Simulation summary

## α-cristobalite SiO2(101) with 4.9 single silanols per nm², band of the Si-O stretch of OH bonded to Si (mixed with the motion of the slab's own bonds; 3 modes per cell) at the reacting site after the step Y-O-H* + HfCl4 → Y-O-HfCl3* + HCl (earlier: YCp3 binds at O-H and loses Cp as CpH, then H2O replaces the grafted group's Cp with OH, releasing CpH (twice)), 1.6 nm² cell
r²SCAN+rVV10 results
remark: not checked against measurements; one OH had gained or lost an atom beforehand, which the equation doesn't show; the product may have lower forms
infrared intensity I_⊥ (per cell, field perpendicular to the surface plane): 240 km/mol

## amorphous InGaZnO4 with a surface OH density of 6.9 nm⁻², band of the bend of OH bonded to two Zn (one mode per cell) at the reacting site before the step O-H* + WF6 → O-WF5* + HF, 1.2 nm² cell
r²SCAN+rVV10 results
remark: not checked against measurements; one small patch, and a learned potential made the glass
infrared intensity I_⊥ (per cell, field perpendicular to the surface plane): 1.8 km/mol

## clean Si(001)-2×1, with its top two layers of Ge, band of the rock of AsH2 bonded to Ge (one mode per cell) at the reacting site after the step AsH3(g) → AsH2* + H* (at the two atoms of one dimer (bare Ge and bare Ge)), 2.4 nm² cell
r²SCAN+rVV10 results
remark: not checked against measurements; the product may have lower forms
infrared intensity I_⊥ (per cell, field perpendicular to the surface plane): 2.0 km/mol